DFT results

We ran EAM (force field) on the Ni₂PdCo₃(112̄0) surface (P6̄m2, no. 187) (6.3 Å slab) and found that its surface energy is 1.97 J m⁻².